First-principles data

Formula & Symmetry & Theory & Remark & Result \\
\hline
Pt$_{2}$ZnGe$_{2}$ & P-3m1, trigonal & HSE03 & - & electronic density of states near the Fermi level (within about 0.2 eV) 0.273 states/eV per atom \\
MgSnP$_{2}$O$_{8}$ & C2/m, monoclinic & r2SCAN-L & doubtful & directionally averaged hole effective mass (harmonic mean) 2.120 m₀ \\
Hf$_{3}$Pt$_{2}$CoAl$_{3}$ & P-62m, hexagonal & r²SCAN & - & electronic density of states near the Fermi level (within about 0.2 eV) 0.498 states/eV per atom \\
Ti$_{2}$Nb$_{3}$Co$_{5}$ & P4/mmm, tetragonal & r²SCAN & - & ρ 8.296 g/cm^3; mean distance to the closest neighbouring atom 2.555 Å; a 2.809 Å; c lattice constant 16.98 Å; average distance from the Co site to its 14 nearest neighbors 2.783 Å \\